{"formula": "LiAc3V2O9", "sg": "C2, no. 5", "xc": "r2SCAN+U", "nearest-neighbour V–O distance [Å]": 1.80, "nearest-neighbour Li–O distance [Å]": 2.02, "nearest-neighbour Ac–O distance [Å]": 2.67}
{"formula": "MgRh2Sb", "sg": "Fm-3m, no. 225", "xc": "DFT (r2SCAN)", "d ln M/d ln V": 2.49, "bulk modulus (K) [GPa]": 155}
{"formula": "BaMg2RuGa", "sg": "P4/mmm, no. 123", "xc": "DFT (r2SCAN)", "400–700 nm absorption cross section per volume of a sphere in water in the small-particle limit [μm²/μm³]": 15, "700–1350 nm absorption cross section per volume of a sphere in water in the small-particle limit [μm²/μm³]": 12}
{"formula": "ScMgPt2Ga4", "sg": "Amm2", "xc": "DFT (r2SCAN)", "g(EF) [per eV per atom]": 0.34}
{"formula": "C8H2Mn2O6", "sg": "R-3, no. 148", "xc": "r2SCAN+rVV10", "enthalpy of formation [eV atom⁻¹]": -0.77}
{"formula": "Cu3PTe4", "sg": "Pmn2_1, no. 31", "xc": "hybrid DFT (HSE06)", "calculated band gap [eV]": 0.09}
{"formula": "AsS5Cl", "sg": "P1", "xc": "r2SCAN+rVV10", "smallest sulfur–sulfur separation d_min [Å]": 2.04, "nearest-neighbour As–Cl distance [Å]": 2.21}
{"formula": "TiVW2", "sg": "Immm", "xc": "DFT (r2SCAN)", "g(EF) [per eV per atom]": 0.97}